{"compound": "am-InGaZnO₄", "system": "O atom (bonded to 1 In, 1 Ga and 2 Zn at 1.93 to 2.28 Å), undefected host, quenched structure no. 1", "method": "HSE06 on r²SCAN geometries", "remark": "such values missed their lab check; a learned potential made the glass", "¹⁷O QCC (C_Q) [MHz]": -1.75}
{"compound": "bare Cu(111)", "system": "reaction [C2H2O2]H* + RuO4 → [C2H2O2]ORuO2(OH)* at a full inhibitor layer of acetic acid (bound by AcOH → C2H3O2* + ½ H2; 6.7 per nm²), 1.48 nm² cell, gas at 10 Pa", "method": "transition-state theory on optB88-vdW//r²SCAN+rVV10", "remark": "not checked against measurements; from a constrained structure, not a true saddle; the adsorbed precursor is ionized, so this holds only at about one per cell; with estimated vibrations", "activation energy for reaction out of the adsorbed state from the Arrhenius equation at 250 °C [eV]": 0.32, "log10[k(250 °C)/s⁻¹] for the adsorbed precursor state reacting": 8.5, "log10 of forward reaction events per site per second at 250 °C, disregarding the reverse reaction": 4.0}
{"compound": "addition reaction MoO₂F₂ + BCl₃ → MoO(BCl₂O)ClF₂ in the gas phase", "method": "ωB97X-D3(BJ)", "Hirshfeld charge q_Mo in reactant 1 [e]": 1.10, "length of the reacting B–Cl bond in the second reactant [Å]": 1.74, "Mayer's bond order for the reacting boron-chlorine bond in the second-listed reactant": 1.33, "Hirshfeld (stockholder) charge of boron in the second reactant [e]": 0.16}
{"compound": "aqueous Ge(OH)₃-OGe(OH)₃ + Cl⁻ reaction (Ge–O cleavage, GeO₂ cluster model)", "system": "with 3 extra explicit water molecules and 1 M etchant, via an associative route", "method": "LC-ωPBE-D3(BJ)/SMD//B3LYP-D4", "remark": "this method missed its lab check; the change with temperature is unreliable", "decadic logarithm of the Eyring–Polanyi rate per bond in s⁻¹ at 80 °C with etchant at 1 mol dm⁻³": 0.4}